PBE+D4 predicts that MgZnSe2 (R3m) has a hole mass (harmonic mean over directions) of 0.305 m_e, a shear modulus (Hill average) of 19.02 GPa, a Young's modulus (Hill average) of 51.01 GPa, an elastic constant C11 of 84.27 GPa and an elastic constant C12 of 40.13 GPa.